DFT-r2SCAN gives EuRb3Si2O7 (space group P63/mmc) a cell volume per atom of 16.7 Å³/atom.